KO3Br in R3m, +2.4% uniaxial strain along [1-100] by GW (G0W0@PBEsol) => theoretical minimum direct energy gap 6.640 eV
CaCdPI in Pmm2, at 1 GPa by PBE+D3(BJ) => effective mass of electrons 0.24 mₑ
Hf3N2O3 in Cmcm, at 8 GPa by PET-OMat-S (machine-learned potential) => atomic volume 13.5 Å3/atom
Ba2Hf2O5S in I4/mmm by DFT-PBE => effective mass of electrons 0.43 mₑ
Nb2TiVSi4 in Pmm2, +2.4% uniaxial strain along [100], other dimensions held by DFT-PBEsol => theoretical band gap E_g 0.00 eV
GeSiO4 in Cmmm, +2% biaxial strain in the (001) plane by rigid-ion Morse (force field) => lowest optical phonon frequency at Γ (imaginary shown as negative) 214.2 1/cm
PtNi3Ge2Si2 in Pm by DFT-PBE => atomic volume 13.8 Å3/atom
ScAl2As3 in P-6m2 by MS2 (remark: doubtful: it includes the strain energy of another functional's geometry) => formation enthalpy -0.62 eV/atom
MnCdO4 in Imma, at 9 GPa by WC => density of electronic states g(E) within roughly 0.4 eV on either side of the Fermi level 0.133 states/eV per atom, degree of spin polarisation around E_F -11.72 %, maximum local spin moment 2.561 μ_B
NbW2CN2 in P-6m2 by PET-OMAD-S (machine-learned potential) => formation enthalpy -0.70 eV/atom
MgAlSe2I in P2/m, +3.6% shear strain between [001] and [010] by DFT-PBEsol => mean NN distance 2.570 Å, shortest Al–X distance (X in the first shell) 2.437 Å, largest Al–ligand distance in the first coordination shell 2.511 Å
NaInBr4 in P3m1, -0.5% uniaxial strain along [11-20] by DFT-HSE06 => theoretical minimum direct energy gap 0.469 eV
GaVC2 in P3m1, +1.2% biaxial strain in the (0001) plane by DFT-PBEsol (remark: doubtful) => atomic volume 11.9 Å3/atom
Y3ScSi6N8O6 in Cm, +0.5% uniaxial strain along [100] by DFT-PBEsol => lattice parameter a 10.68 Å, lattice parameter b 10.70 Å, c-axis lattice parameter 4.838 Å, calculated density 4.136 g cm⁻³, mean NN distance 1.784 Å, shortest Y–X distance (X in the first shell) 2.336 Å
B2 NiMn by DFT-r2SCAN => density of electronic states g(E) within roughly 0.2 eV on either side of the Fermi level 0.561 states/eV per atom, average electron speed at the Fermi level 4.326 10⁵ m/s, degree of spin polarisation around E_F -44.55 %, maximum local spin moment 3.663 μ_B
CoAg2Cu in Pmm2 by PET-OMat-S (machine-learned potential) => bulk modulus K 113 GPa
ScTaPd6 in P4/mmm, -3% uniaxial strain along [110] by DFT-PBEsol => energy difference ΔE with respect to the unstrained lattice 12.98 meV per atom, uniaxial stress (+ tensile, − compressive) -9.668 GPa
IrCo3GeSi3 in R3, at 5 GPa by PW91 => atomic volume 11.8 Å3/atom
Ag3IBr2 in P-3m1 by GFN1-xTB (tight binding) => atomic volume 26.4 Å3/atom
GeSb2S2Te2 in R3m by rev-vdW-DF2 => atomic volume 26.3 Å3/atom
Cs2AgYCl6 in P4/mmm by DFT-PBEsol => bulk modulus K 22 GPa
Ga3AlP2As2 in Amm2, -1.2% uniaxial strain along [010] by PET-OMat-S+D3(BJ) (machine-learned potential) => atomic volume 21.4 Å3/atom
ZrNiSb in Pnma by DFT-PBE => formation enthalpy -0.64 eV/atom
Si2CGe in Pm by rev-vdW-DF2 => formation enthalpy 0.74 eV/atom